Simulation summary

crystal	symmetry	system	functional	result
CdInGaSe2Te2	C2	-	DSH	computed bandgap 2.06 eV
GaIn3PSb3	R3m, no. 160	at 1.5 GPa	HSEsol	cell volume per atom 29.4 Å3/atom
ReTi2	P-3m1, no. 164	-	PBEsol	bulk resistivity at room temperature 22.2 micro-ohm cm
Al3InO6	Cm, no. 8	-	SevenNet-0 (machine-learned potential)	formation enthalpy -2.63 eV per atom